At the HSE06 level, Al2Ru(110) (#139) (8.8 Å thick film) shows an E_vac − E_F of 4.51 eV.
At the r2SCAN level, the (100) surface of NbWO4 (Cmmm) (3.5 Å film) shows an E_vac − E_F of 5.99 eV.